First-principles data

2H-AlN, Sc atom occupying an Al lattice site neighboring a Ge atom occupying an Al lattice site, charge state +1 by DFT-r2SCAN (remark: such values missed their lab check) → N 1s XPS binding energy shift from the pristine host (initial-state approximation, one atom 1.2 Å away from the defect center) 1.09 eV, N 1s XPS binding energy shift from the pristine host (initial-state approximation, one atom 2.4 Å away from the defect center) 1.44 eV, N 1s XPS binding energy shift from the pristine host (initial-state approximation, one atom 2.5 Å away from the defect center) 1.40 eV, initial-state ΔE_B(N 1s), defective minus perfect crystal, for a single atom 2.6 Å from the defect centre (lower signed value of 2 site types there) 0.21 eV, initial-state N 1s core-level shift (CLS, binding-energy scale) from pristine bulk for one atom in the shell 2.6 Å from the defect center, higher in value of the shell's 2 site classes 0.35 eV, N 1s XPS binding energy shift from the pristine host (initial-state approximation, one atom 3.3 Å away from the defect center) 1.32 eV
gaseous Si(vinyl)3, name: trivinylsilicon by binary-encounter-Bethe (BEB) theory on G0W0 levels//ωB97X-D3(BJ) (remark: not checked against measurements) → 50 eV total electron ionisation (EI) cross-section 19.1 Å², 70 eV total electron ionisation (EI) cross-section 19.7 Å², 100 eV total electron ionisation (EI) cross-section 18.8 Å², 200 eV total electron ionisation (EI) cross-section 14.4 Å², 500 eV total electron ionisation (EI) cross-section 8.27 Å², 1000 eV total electron ionisation (EI) cross-section 4.96 Å²
gaseous RhH(SH)Cl(CO) by ωB97X-D3(BJ) → μ 2.96 D
a-In–Ga–Zn–O with cation ratio In:Ga:Zn = 1:3:6, Ga atom (bonded to 4 O at 1.83 to 1.89 Å) (the 2nd highest in coupling of 3 such), defect-free, melt-quenched sample 5 by DFT-r2SCAN (remark: such values missed their lab check; a learned potential made the glass) → ⁷¹Ga quadrupole coupling C_Q (eQV_zz/h) 11.7 MHz, quadrupolar asymmetry parameter η_Q 0.56
near-surface B out-diffusion in Cu(100), 1.7 B/nm², most stable site at 2.15–4.3 Å depth → most stable site at depth ≤ 2.15 Å by BEEF-vdW + harmonic transition-state theory on rescaled rev-vdW-DF2 geometries and vibrations (remark: not checked against measurements; a whole plane shifted sideways, so it may depend on the slab's size) → decadic logarithm of the 200 °C rate coefficient in s⁻¹ 6.9, decadic logarithm of the 300 °C rate coefficient in s⁻¹ 8.0, decadic logarithm of the 400 °C rate coefficient in s⁻¹ 8.8
the aqueous conversion of [Sr(HSO4)(H2O)7]⁺ (square antiprismatic, singlet, ligand bound by 1 sulfuryl O, protonated at sulfuryl O) to [Sr(HSO4)(H2O)6]⁺ (dodecahedral, singlet, ligand bound by 2 sulfuryl O, protonated at sulfuryl O), balanced by liquid water; ligand, in any protonation state: sulfate by r²SCAN-D4/SMD//B3LYP-D4 with no outer waters (remark: not checked against measurements) → standard Gibbs energy change at 25 °C 4.1 kJ/mol
amorphous In-Zn-O with In:Zn = 5:1, Zn atom (bonded to 5 O; 3.79 Å from the defect) at an O vacancy (charge +2; the missing O was bonded to 4 In; nearest metals In at 2.3 Å, In at 2.7 Å, In at 2.7 Å, In at 2.9 Å and In at 3.5 Å) by DFT-r2SCAN (remark: not checked against measurements; a learned potential made the glass; includes a lasting rearrangement of the glass; without the cell's charged background, about 0.2 eV higher per unit of positive charge; with the core hole its sign may differ) → Zn 1s binding energy shift in the initial-state approximation, relative to the Zn mean in the pristine film 0.08 eV, initial-state contribution to the Zn 1s binding energy shift, referenced to the same atom with no defect present -0.16 eV
isolated Ru adatom on Ta(110) whose top layer contains Sb at a fraction of 1/4 by r²SCAN+rVV10 (remark: not checked against measurements; the adatom is metastable, as it's lower once it enters or rearranges the surface; probably depends on the cell's size; the added element's arrangement is assumed) → exchange diffusion barrier with a surface atom 0.686 eV
Zr-Al compound ZrAl3 (#139), DO₂₃, stretched along [100] with transverse and shear stresses relaxed by DFT-r2SCAN → ΔV/V_0 at 1% tensile strain 0.6 %, ΔV/V_0 at 2.5% tensile strain 1.5 %, ΔV/V_0 at 5% tensile strain 3.1 %, ΔV/V_0 at 7.5% tensile strain 4.8 %, ΔV/V_0 at 10% tensile strain 6.3 %
gas-phase dissociative electron attachment e⁻ + BMe2(SiMe3) → BMe2 + SiMe3⁻ by r²SCAN-D4//ωB97X-D3(BJ) (remark: not checked against measurements) → 0 K thermochemical threshold energy 2.63 eV
4H-polytype SiC(0001) with every topmost Si atom bearing one OH, ordered monolayer of the aminosilane C12H29NSi (O-H* + R-SiMe2(NMe2) → O-SiMe2R* + HNMe2, R = octyl), molecular coverage 2.44 nm⁻², 1 per periodic cell by rev-vdW-DF2 (remark: this kind of calculation missed its lab check; on the hexagonally stacked one of this polytype's two terraces; such changes were mostly too negative; the uncoated slab has two close forms, which differ in work function) → coating-induced vacuum level shift without band bending -0.19 eV
amorphous In-Ga-O with In:Ga = 2:1, H atom (neighbours In at 1.74 Å (which has 5 O); nearest O at 2.53 and 2.55 Å) at interstitial H (charge -1; as H on metal; nearest metals In at 1.7 Å, In at 2.7 Å, In at 2.9 Å, In at 3.3 Å and In at 3.4 Å) by HSE06 on r²SCAN geometries (remark: such values missed their lab check, which had only other elements; a learned potential made the glass; usually not the lowest form at this charge; includes a lasting rearrangement of the glass) → ²H C_Q 0.061 MHz, quadrupolar asymmetry parameter η_Q 0.03
wurtzite GaN (P63mc), Mg on Ga's site next to Si on Ga's site, charge 0, C1 symmetry, atom: the defect's Si, with 4 N as neighbours by DFT-r2SCAN → largest wavenumber from the one-atom partial Hessian (rest of the lattice frozen) 571 1/cm, single-atom vibrational frequency along the axis of intermediate stiffness with all other atoms frozen 531 1/cm, Einstein wavenumber along the softest principal axis (all other atoms fixed) 521 1/cm
alpha-Al2O3 (R-3c), Ir on Al's site, charge +2, spin 1, about C1 symmetry by DD-PBE0 on HSE06 geometries → total aluminum spin population 0.02 electrons, total iridium spin population 1.27 electrons, total oxygen spin population 0.70 electrons
NbAs (I41md), free-standing 4.12 nm thick (001) film, 28 atomic layers, unlike faces with the top one Nb-terminated, 300 K, current along the more conductive in-plane <100> axis by PBEsol on rescaled r²SCAN geometries (remark: not checked against measurements) → G_ball/W (ΔE_F = -0.2 eV) 16.4 G₀/nm, G_ball/W (ΔE_F = -0.1 eV) 13.7 G₀/nm, G_ball/W (ΔE_F = +0.1 eV) 7.63 G₀/nm, G_ball/W (ΔE_F = +0.2 eV) 9.11 G₀/nm
VN (vanadium nitride) (#187), solute Ge atoms, chemical-potential range limited by precipitation of the pure elements or by vacancies forming spontaneously, without other compounds as competing phases by optB86b-vdW on r²SCAN geometries (remark: not checked against measurements) → equilibrium interstitial diffusion activation energy Q in the V-rich limit, measured from its lowest-energy site 8.21 eV, equilibrium interstitial diffusion activation energy Q in the N-rich limit, measured from its lowest-energy site 10.32 eV